Simulation summary

According to r2SCAN, harmonic, CdSe [Fm-3m] has a lowest Γ-point optical phonon frequency (r2SCAN, negative if imaginary) of 91 cm-1, a frequency of the top phonon branch at Γ at the r2SCAN level, ignoring LO-TO splitting of 91 cm-1, a lowest cell-doubling phonon frequency (r2SCAN, negative if imaginary) of -48 cm-1, a frequency of the most unstable phonon mode from r2SCAN (negative, or 0 if all modes are stable) of -48 cm-1 and a highest phonon frequency calculated with r2SCAN of 166 cm-1. As measured, CdSe (phase not stated) has a zone-centre TO phonon of 20.9 meV (mode labelled Gamma15).
According to r2SCAN, a (101) slab of IrCaSi3 [I4mm] has an E_surf of 1.21 J/m^2.
At the r2SCAN+rVV10 level, AlHg2AgS4 [I-42m] shows an E_f of -0.55 eV per atom.
At the r2SCAN level, a (0001) slab of Zr4CdN3 [P63/mmc] shows an E_surf of 1.49 J/m^2.